First-principles data

## cubic boron monoarsenide (space group F-43m, cubic), W replacing B, charge -1, W relaxed off the site, like an interstitial beside a vacancy
DFT-PBEsol results
remark: rough, as its electronic state depends on the k-points; sensitive to a small gap between the defect's levels
stretching force constant between W and As (the 7th nearest As among the neighbors of W and of its starting site): 1.6 eV/Å²